Calculated properties

Within r2SCAN meta-GGA, an extra In atom in amorphous Si3N4 (Fermi level at mid-gap) (remark: not checked against measurements; a learned potential made the glass; the guest binds to a flaw of the glass in some cells) is found to have a ground-state charge state of 1 e.